Task: estimate the DFT (r2SCAN) result for Hf₂Ni (332) [I4/mcm, no. 140] (non-spin-polarized).
Answer: electron work function 3.98 eV

Q: What does DFT (r2SCAN) give for Zr₂MoSi₂ (211) [P4/mbm, no. 127]?
A: The electron work function is 4.13 eV.

Task: estimate the DFT (r2SCAN) result for Co₃Al₂B₂ (013) [P2/m, no. 10].
Answer: electron work function 4.80 eV

Task: estimate the DFT (r2SCAN) result for V₅AlC₂ (011) [Immm, no. 71].
Answer: electron work function 3.87 eV

Q: What does DFT (r2SCAN) give for TaAl (010) [Cmmm, no. 65]?
A: The electron work function is 4.12 eV.

Q: What does DFT (r2SCAN) give for BaRh₂ (111) [Fd3̄m, no. 227]?
A: The electron work function is 2.00 eV.

Task: estimate the DFT-PBEsol result for the (010) surface of YGe2 [Cmmm].
Answer: electron work function 4.59 eV

Task: estimate the r²SCAN+rVV10 result for La₃Mg₇In₄ (121) [Immm, no. 71].
Answer: electron work function 3.73 eV

Task: estimate the DFT (r2SCAN) result for La₃GdO (111) [Pm3̄m, no. 221].
Answer: electron work function 3.23 eV

Q: What does DFT-PBEsol give for Ti₃ZnO (100) [P4/mbm, no. 127]?
A: The electron work function is 2.90 eV.

Task: estimate the DFT (r2SCAN) result for ZrPd₆Cu (101) [P4/mmm, no. 123].
Answer: electron work function 4.70 eV

Q: What does DFT (r2SCAN) give for Pt₂Si₃ (0001) [P6₃/mmc, no. 194]?
A: The electron work function is 4.34 eV.